First-principles data

transition-state theory on RPBE//r2SCAN+rVV10 predicts that the etch step (*O)Si(OH)3 + HCOOH(g) → *OH + Si(OCHO)(OH)3(g) (HCOOH breaking the last Si-O back bond; once the site has reacted with 2 H2O) on OH-terminated amorphous SiO2 (4.1 OH nm⁻²) (Si center with Si-O distances of 1.61, 1.61, 1.63 and 1.65 Å before reaction, 1.63 Å bond cleaved, 1.45 nm² simulation cell) (remark: r2SCAN+rVV10 missed its lab check on barriers; a higher saddle may lie on the way; one patch of a glass that a learned potential made; one site of one small amorphous model; the products lie above the transition state; the surface is metastable, as it has a lower form) has a log10 of the rate of crossing the barrier in s⁻¹ (from the gas at 1 Torr, per free site, 250 °C) of -21.4, a log10 of the rate of crossing the barrier in s⁻¹ (from the gas at 1 Torr, per free site, 600 °C) of -12.9 and a log10 of the rate constant of crossing the barrier in s⁻¹ (from the adsorbed state, 25 °C) of -26.9.